Computed values

r2SCAN ΔSCF on r2SCAN+rVV10 geometries run on fluorinated monoclinic HfO2(001), with 7.6 bridging F per nm², surface Hf atom (bonded to 4 O and 2 F, and to F of the adsorbate; 1.0 Å below the adsorbate-free surface's top heavy atom) beside intact adsorbed BF3, coverage 0.95 per nm² (remark: its lab check passed, but had no case like this; one of several forms of this termination; the surface is metastable, as it has a lower form; its calibration, in a metal, may not carry over; less sure for a transition metal in a compound) finished: EB(Hf 4f7/2) (adsorbate-free surface E_vac = 0, calibrated to one experimental line) = 22.86 eV